When Y-doped polar orthorhombic HfO2 (Pca2₁) with Y on 12.5% of cation sites and charge-compensating vacancies on 3.12% of O sites (uniform cation-plane-crossing switching path through Pbcm (oxygen crosses), (111) film, ε_biax = 0%, one quasirandom Hf28Y4O62 cell) is calculated with r²SCAN+rVV10, the VTS per cation is 33.46 Å^3 and the calculated energy band gap (at the transition state) is 3.89 eV.
When Zn-doped polar orthorhombic Hf0.5Zr0.5O2 (Pca2₁) with Zn on 3.12% of cation sites and charge-compensating vacancies on 1.56% of O sites (biaxially strained (-2%) (111) film, single Zr16Hf15ZnO63 SQS, coherent polarization reversal through the tetragonal structure) is calculated with r²SCAN+rVV10 (remark: the tetragonal structure is distorted), the VTS per cation is 33.18 Å^3 and the calculated energy band gap (at the transition state) is 4.23 eV.
We ran r²SCAN+rVV10 on Nd-doped polar orthorhombic HfO2 (Pca2₁) with Nd on 6.25% of cation sites and charge-compensating vacancies on 1.56% of O sites (biaxially strained (-2%) (001) film, single Hf30Nd2O63 SQS, coherent polarization reversal through the tetragonal structure) (remark: the tetragonal structure is distorted; 4f levels left out) and found that its VTS per cation is 32.88 Å^3 and its calculated energy band gap (at the transition state) is 4.64 eV.
We ran r²SCAN+rVV10 on polar orthorhombic (Pca21) Hf0.5Zr0.5O2 with Sn on 6.25% of the cation sites ((111) epitaxial film, +2% biaxial strain, alloy modeled by one Hf15Zr15Sn2O64 SQS) and found that its volume per cation site is 34.33 Å^3, its avg. polar displacement of anions vs. ideal fluorite lattice sites is 0.248 Å and its σ∥ (mean in-plane stress, tensile positive) is 5.9 GPa.
When antipolar orthorhombic (Pbca) Hf0.5Zr0.5O2 doped with 18.8 cat.% Cr, charge-compensated by oxygen vacancies on 4.69% of the O sites (zero pressure, one Hf13Zr13Cr6O61 SQS) is calculated with r²SCAN+rVV10, the volume per cation site is 32.52 Å^3 and the total spin magnetic moment per cell, from a ferromagnetic starting configuration is 18 μ_B.
When polar orthorhombic (Pca21) HfO2 with Be on 3.12% of the cation sites and compensating vacancies on 1.56% of the O sites ((111) film at 0% biaxial strain, one quasi-random Hf31BeO63 cell, uniform polarization reversal with oxygen crossing the cation planes, through Pbcm) is calculated with r²SCAN+rVV10, the VTS per cation is 32.50 Å^3 and the calculated energy band gap (at the transition state) is 3.75 eV.
When zinc blende Zn0.67Mg0.33O with In on 8.33% of the cation sites and compensating vacancies on 4.17% of the cation sites (stress-free, one quasi-random Zn26Mg16In4O48 cell) is calculated with r²SCAN+rVV10, the volume per cation site is 24.05 Å^3.
When Ba- and W-codoped o-Hf0.5Zr0.5O2 (Pca2₁), Ba at 6.25% and W at 6.25% of the cation sublattice (zero pressure, one Hf14Zr14Ba2W2O64 SQS) is calculated with r²SCAN+rVV10, the volume per cation site is 34.70 Å^3 and the avg. polar displacement of anions vs. ideal fluorite lattice sites is 0.251 Å.
When Nd-doped polar orthorhombic ZrO2 (Pca2₁) with Nd on 6.25% of cation sites and charge-compensating vacancies on 1.56% of O sites (film constrained in plane to the (001) net of the polar phase, biaxially strained by +2%, own lowest-energy orientation, alloy modeled by one Zr30Nd2O63 SQS) is calculated with r²SCAN+rVV10, the volume per cation site is 35.19 Å^3 and the σ∥ (mean in-plane stress, tensile positive) is 5.3 GPa.
We ran r²SCAN+rVV10 on polar orthorhombic (Pca21) ZrO2 with Eu on 6.25% of the cation sites and compensating vacancies on 1.56% of the O sites (stress-free, one quasi-random Zr30Eu2O63 cell, lowest unconstrained path found for polarization reversal in 32 formula units) (remark: 4f levels left out) and found that its VTS per cation is 34.41 Å^3 and its calculated energy band gap (at the transition state) is 4.32 eV.
When polar orthorhombic (Pca21) Hf0.5Zr0.5O2 with Y on 3.12% of the cation sites and H on 1.56% of the anion sites (stress-free, one quasi-random Zr16Hf15YO63H cell, uniform polarization reversal with the polar and spacer layers swapping roles) is calculated with r²SCAN+rVV10 (remark: another path to the same state is lower), the VTS per cation is 35.96 Å^3 and the calculated energy band gap (at the transition state) is 4.92 eV.
When wurtzite Al0.67Sc0.33N co-doped with Ca (4.17% of cation sites) and Ti (4.17% of cation sites) (no applied stress, one quasirandom Al28Sc16Ti2Ca2N48 supercell, lowest-energy route found for polarity inversion of 48 f.u., path unconstrained) is calculated with r²SCAN+rVV10, the VTS per cation is 22.46 Å^3, the ratio of lattice constants c/a at the transition state is 1.242 and the calculated energy band gap (at the transition state) is 1.39 eV.